Computed values

RPA@r2SCAN run on Al3GaN4 (P-43m) finished: formation energy = -1.35 eV per atom
HSE06 hybrid DFT run on Mg3ZnSi2O8 (P-3m1) (remark: doubtful: it includes the strain energy of another functional's geometry) finished: formation energy = -2.70 eV per atom
DFT (PBEsol) run on Sr2PbSiCl2 (C2/c) (remark: doubtful: it relaxed to a cell whose proportions differ from the given one's by over 8%) finished: formation energy = -1.25 eV per atom
DFT-LDA run on WSi (P213) (remark: doubtful: it includes the strain energy of another functional's geometry) finished: formation energy = -0.25 eV per atom
PET-OMAD-S (machine-learned potential) run on BePbSn2Te4 (P2/m) finished: formation energy = -0.13 eV per atom
r2SCAN-L run on NaIF6 (R-3) finished: formation energy = -1.90 eV per atom
r2SCAN meta-GGA run on Nb4AsP3 (Pmm2) finished: formation energy = -1.03 eV per atom
DFT (PBEsol) run on ZrVN2 (Pmma) finished: formation energy = -1.38 eV per atom